crystal & space group & method & Pr 5d orbital occupancy per atom & C 2p orbital occupancy per atom & I 5p orbital occupancy per atom & I 5p-band center vs. E$_{F}$ (occupied states) [eV] \\
\hline
Pr7C3I10 & P-1 & r2SCAN+rVV10 & 2.1 & 3.1 & 5.3 & -4.34 \\